Computed values

Au₇Cd₂Ag in Cm by DFT (r2SCAN) (remark: doubtful: the k-mesh, or the interpolation on it, may be too coarse) => lattice constant a 15.08 Å, lattice constant b 4.100 Å, lattice constant c 5.893 Å, β of the conventional cell 100.0 °
Ba₄CoTaO₈ in Cmmm, Cs_Ba (site 2 of 2), 1 in 12 by DFT (r2SCAN) => lattice constant a 5.840 Å, lattice constant b 13.21 Å, lattice constant c 5.802 Å, mean distance from the doped site to its 9 nearest neighbours 2.971 Å, change in volume per atom 0.790 %
Ir₃RhAl₄ in I4/mmm, Zn_Al, 1 in 16 by DFT (r2SCAN) => lattice constant a 4.226 Å, lattice constant c 11.96 Å, mean distance from the doped site to its 8 nearest neighbours 2.606 Å, change in volume per atom -0.094 %
CrTa2NbC4 in R3m by DFT (r2SCAN) => lattice constant a 3.142 Å, lattice constant c 29.96 Å